formula & symmetry & case & functional & remark & formation energy per atom [eV atom⁻¹] & experiment \\
\hline
Mo2GeSi3 & Amm2 & - & DFT-r2SCAN & doubtful: it includes the strain energy of another functional's geometry & -0.3 & - \\
orthorhombic CoRuNi3Si10 & Imm2 & - & DFT-PBEsol & - & -0.5 & - \\
monoclinic Ru2CuAl6 & C2/m & - & DFT-PBEsol & - & -0.5 & - \\
o-HfO2 & Pca21 & - & rev-vdW-DF2 & doubtful: it includes the strain energy of another functional's geometry & -3.8 & HfO2 (phase not stated): formation enthalpy = -271.5 kcal/mol (298 K) \\
hexagonal TaMoN2 & P63/mmc & - & DFT-PBE & - & -0.8 & - \\
rhombohedral YCl & R-3m & - & PET-MAD-S 1.6 (machine-learned potential) & doubtful: it includes the strain energy of another functional's geometry & -1.7 & - \\
trigonal NbSnS3Se & P3m1 & - & rev-vdW-DF2 & - & -0.7 & - \\
orthorhombic Na2GeO3 & Cmc21 & - & SevenNet-l3i5 (machine-learned potential) & - & -1.8 & - \\
trigonal Ag2AlInO4 & P-31m & - & DFT-PBEsol & - & -1.5 & - \\
HfTiZr2O8 & P-1 & - & MACE-MPA-0 (machine-learned potential) & - & -3.4 & - \\
rhombohedral Sr2N & R-3m & - & PET-MAD-S 1.6 (machine-learned potential) & - & -0.7 & - \\
rhombohedral K4CdP2 & R-3m & - & DFT (LDA) & doubtful: it includes the strain energy of another functional's geometry & -0.4 & - \\
rhombohedral CeZrO2S2 & R3m & - & DFT (LDA) & - & -2.7 & - \\
monoclinic NaLiSn4As4 & P2/m & - & PET-MAD-S 1.6 (machine-learned potential) & - & -0.3 & - \\
monoclinic ordered InP0.6As0.4 & Cm & - & DFT-PBE & - & -0.2 & - \\
monoclinic Sc2TiSiO7 & Cm & - & revTPSS & doubtful: it includes the strain energy of another functional's geometry & -3.2 & - \\
tetragonal BaRhAgAs2 & I-4m2 & - & PET-MAD-S 1.6 (machine-learned potential) & - & -0.6 & - \\
BiSbSe3 & R3m & - & DFT (LDA) & doubtful: it includes the strain energy of another functional's geometry & -0.3 & - \\
monoclinic ordered Ba0.5Sr0.5Mg & Cm & - & DFT-PBE & - & 0.0 & - \\
hexagonal MoSeTe & P63mc & isolated sheet, layer number N = 1 & DFT (LDA) & doubtful: it includes the strain energy of another functional's geometry & -0.4 & - \\
tetragonal Ni2Al5 & I4/mmm & - & DFT (LDA) & - & -0.4 & - \\
tetragonal K2PdCl4 & P4/mmm & - & DFT (LDA) & doubtful: it includes the strain energy of another functional's geometry & -1.6 & formation enthalpy = -1095 kJ/mol (298 K) \\
β-GaS & - & isolated sheet, layer number N = 1 & PET-OMAD-S+D3(BJ) (machine-learned potential) & - & -0.7 & - \\
monoclinic ZrSnS2Se2 & P2/m & isolated sheet, layer number N = 1 & PET-OMAD-S (machine-learned potential) & doubtful: it includes the strain energy of another functional's geometry & -0.9 & - \\
cubic ordered InAs0.25P0.75 & P-43m & - & DFT (LDA) & - & -0.2 & - \\
triclinic CsRbSb4S8 & P1 & - & DFT-PBE & - & -0.5 & - \\
tetragonal Fe2AsI & P4mm & isolated sheet, layer number N = 1 & PBE+D3(BJ) & - & 0.2 & - \\
orthorhombic ordered Ga0.8Al0.2N & Imm2 & - & DFT-PBE & - & -0.6 & - \\
In6P5As & Cm & - & DFT-PBE & doubtful: it includes the strain energy of another functional's geometry & -0.3 & - \\
cubic Si7C & P-43m & - & PET-OMat-S (machine-learned potential) & - & 0.2 & - \\
Bi4Sb2Te3S6 & - & isolated sheet & DFT-r2SCAN & doubtful: it includes the strain energy of another functional's geometry & -0.3 & - \\
monoclinic MgCd2Zn2HgO6 & Cm & - & DFT-r2SCAN & doubtful: it includes the strain energy of another functional's geometry & -1.4 & - \\